Simulation summary

At the r2SCAN+U level, tetragonal GaSnMoO6 (P42nm) (temperature: 300 K) shows a lattice thermal conductivity of 14 W/(m K), an isotopically pure lattice thermal conductivity of 15 W/(m K), a lattice thermal conductivity in 100 nm grains of 8.8 W/(m K), a lattice thermal diffusivity of 5.2 mm²/s, an isochoric heat capacity of 2.77 MJ/(m³ K) and a heat capacity weighted anharmonic linewidth percent of frequency of 1.6.
At the r2SCAN+U level, tetragonal NiCo2F6 (P42/mnm) (temperature: 300 K) shows a lattice thermal conductivity (a) of 9.0 W/(m K), a lattice thermal conductivity (b) of 9.0 W/(m K) and a lattice thermal conductivity (c) of 14 W/(m K).